Computed values

crystal & symmetry & method & result \\
\hline
AlSr$_3$As$_3$ & Cmce, #64 & DFT-HSE06 & ε$_∞$ 7.55; refractive index n 2.75; n$_{max}$ − n$_{min}$ 0.102; reflectivity below the band gap 0.218; electronic polarisability 32.6 Å³ per formula unit \\
K2NaCuF6 & Fm-3m & DFT-HSE06 & ε$_∞$ 2.26; refractive index n 1.50; n$_{max}$ − n$_{min}$ 0.000; reflectivity below the band gap 0.041; electronic polarisability 9.71 Å³ per formula unit \\
Sm(HCO2)3 & R3m & DFT-r2SCAN & ε$_∞$ 2.95; ionic dielectric constant 3.95; refractive index n 1.72; n$_{max}$ − n$_{min}$ 0.015; reflectivity below the band gap 0.070; electronic polarisability 12.0 Å³ per formula unit \\
Zn4B6O12Te & I-43m & DFT-HSE06 & ε$_∞$ 3.39; refractive index n 1.84; n$_{max}$ − n$_{min}$ 0.000; reflectivity below the band gap 0.088; electronic polarisability 24.6 Å³ per formula unit \\
TiF3 & Cmmm & DFT-HSE06 & ε$_∞$ 2.20; refractive index n 1.48; n$_{max}$ − n$_{min}$ 0.001; reflectivity below the band gap 0.038; electronic polarisability 4.19 Å³ per formula unit \\
Zn$_3$YN$_3$ & P6$_3$/mmc, #194 & DFT-r2SCAN & ε$_∞$ 7.42; ionic dielectric constant 13.7; refractive index n 2.72; n$_{max}$ − n$_{min}$ 0.044; reflectivity below the band gap 0.214; electronic polarisability 14.0 Å³ per formula unit \\
In$_2$CaSe$_4$ & Cccm, #66 & DFT-HSE06 & ε$_∞$ 6.56; refractive index n 2.56; n$_{max}$ − n$_{min}$ 0.394; reflectivity below the band gap 0.192; electronic polarisability 29.7 Å³ per formula unit \\
CuS$_2$C$_2$N$_2$ & P-1, #2 & DFT-HSE06 & ε$_∞$ 4.36; refractive index n 2.09; n$_{max}$ − n$_{min}$ 0.894; reflectivity below the band gap 0.124; electronic polarisability 14.7 Å³ per formula unit \\
AgErBaS$_3$ & C2/m, #12 & DFT-HSE06 & ε$_∞$ 5.68; refractive index n 2.38; n$_{max}$ − n$_{min}$ 0.024; reflectivity below the band gap 0.167; electronic polarisability 21.3 Å³ per formula unit \\
Sr5(BO3)3F & Pnma & DFT-r2SCAN & ε$_∞$ 2.84; ionic dielectric constant 7.10; refractive index n 1.68; n$_{max}$ − n$_{min}$ 0.030; reflectivity below the band gap 0.065; electronic polarisability 22.6 Å³ per formula unit \\
Bi2MgTiO6 & R3 & DFT-HSE06 & ε$_∞$ 5.41; refractive index n 2.33; n$_{max}$ − n$_{min}$ 0.091; reflectivity below the band gap 0.159; electronic polarisability 17.9 Å³ per formula unit \\
HfCu$_4$S$_4$ & I-42m, #121 & DFT-r2SCAN & ε$_∞$ 7.66; ionic dielectric constant 1.38; refractive index n 2.77; n$_{max}$ − n$_{min}$ 0.035; reflectivity below the band gap 0.220; electronic polarisability 27.0 Å³ per formula unit \\
half-Heusler NiTbSb & - & DFT-HSE06 & ε$_∞$ 15.3; refractive index n 3.91; n$_{max}$ − n$_{min}$ 0.000; reflectivity below the band gap 0.351; electronic polarisability 12.5 Å³ per formula unit \\
ScCoAg$_2$F$_7$ & Imma, #74 & DFT-HSE06 & ε$_∞$ 2.46; refractive index n 1.57; n$_{max}$ − n$_{min}$ 0.021; reflectivity below the band gap 0.049; electronic polarisability 12.0 Å³ per formula unit \\
CuCaAs & P6$_3$/mmc, #194 & DFT-HSE06 & ε$_∞$ 10.9; refractive index n 3.31; n$_{max}$ − n$_{min}$ 0.337; reflectivity below the band gap 0.287; electronic polarisability 10.9 Å³ per formula unit \\
Sr2PtSnO6 & P21/c & DFT-HSE06 & ε$_∞$ 5.01; refractive index n 2.24; n$_{max}$ − n$_{min}$ 0.012; reflectivity below the band gap 0.146; electronic polarisability 17.5 Å³ per formula unit \\
Rb$_2$Te$_2$ & Pbam, #55 & DFT-HSE06 & ε$_∞$ 5.18; refractive index n 2.28; n$_{max}$ − n$_{min}$ 0.577; reflectivity below the band gap 0.152; electronic polarisability 21.5 Å³ per formula unit \\
Cu$_3$CsS$_2$ & P-3m1, #164 & r2SCAN and r2SCAN+rVV10 & ε$_∞$ 5.01; ionic dielectric constant 1.45; refractive index n 2.24; n$_{max}$ − n$_{min}$ 0.512; reflectivity below the band gap 0.146; electronic polarisability 21.5 Å³ per formula unit \\
Mg2AlSbO6 & R3 & DFT-r2SCAN & ε$_∞$ 3.38; ionic dielectric constant 6.95; refractive index n 1.84; n$_{max}$ − n$_{min}$ 0.000; reflectivity below the band gap 0.087; electronic polarisability 10.6 Å³ per formula unit \\
AlGaCa$_2$O$_5$ & Ima2, #46 & DFT-HSE06 & ε$_∞$ 3.28; refractive index n 1.81; n$_{max}$ − n$_{min}$ 0.051; reflectivity below the band gap 0.083; electronic polarisability 10.7 Å³ per formula unit \\
AgBSe2 & P-1 & r2SCAN and r2SCAN+rVV10 & ε$_∞$ 5.83; ionic dielectric constant 1.97; refractive index n 2.41; n$_{max}$ − n$_{min}$ 0.472; reflectivity below the band gap 0.172; electronic polarisability 14.2 Å³ per formula unit \\
MnSb$_4$S$_7$ & C2/m, #12 & DFT-HSE06 & ε$_∞$ 12.1; refractive index n 3.48; n$_{max}$ − n$_{min}$ 1.074; reflectivity below the band gap 0.307; electronic polarisability 53.3 Å³ per formula unit \\
AgBC4N4 & P-43m & DFT-HSE06 & ε$_∞$ 2.31; refractive index n 1.52; n$_{max}$ − n$_{min}$ 0.000; reflectivity below the band gap 0.043; electronic polarisability 13.8 Å³ per formula unit \\
Ga$_2$MnTeSe$_3$ & P1, #1 & r2SCAN+rVV10 and PBEsol+U & ε$_∞$ 7.93; ionic dielectric constant 2.79; refractive index n 2.82; n$_{max}$ − n$_{min}$ 0.085; reflectivity below the band gap 0.226; electronic polarisability 30.6 Å³ per formula unit \\